DFT results

formula; symmetry; method; result
monoclinic silicon diphosphate; P2₁/c, #14; DFT (r2SCAN); stiffness matrix element C46 -17.4 GPa
Sr₂Ag₂Ge; C2/c, #15; DFT (r2SCAN); "small-sphere absorption in water over the 400–700 nm range 23 μm²/μm³; small-sphere absorption in water over the 700–1350 nm range 5.1 μm²/μm³"
Sr₂LuSbO₆; R3̄, #148; DFT (r2SCAN); "strontium electric field gradient (Vzz) 4.67 ×10²¹ V/m²; Sr quadrupolar asymmetry parameter ηQ 0.00; Sr NQCC (absolute value) 34.4 MHz; highest Sr NQR frequency 5.74 MHz; lutetium electric field gradient (Vzz) 5.41 ×10²¹ V/m²; Lu quadrupolar asymmetry parameter ηQ 0.00"
Mg2Ir2In; Immm; DFT (r2SCAN); ΔEf -0.3 eV per atom